Calculations on interstitial Cr in CoSi2 (Fm-3m) with PBEsol (remark: not checked against measurements) yield a ΔE_f relative to the most stable Cr site (Co-rich limit set by E_f = 0 for a native defect) of 0.00 eV, a ΔE_f relative to the most stable Cr site (Si-rich limit set by E_f = 0 for a native defect) of 0.00 eV and a defect formation energy relative to the lowest-energy Cr site, with chemical potentials halfway between their extremes of 0.00 eV.